Computed values

We ran r²SCAN on Zr₈C₃As₂N₃ in P3̄m1 and found that its mean Bader charge (Zr) is 1.87 e, its mean Bader charge (C) is -2.08 e, its mean Bader charge (As) is -1.42 e and its mean Bader charge (N) is -1.97 e.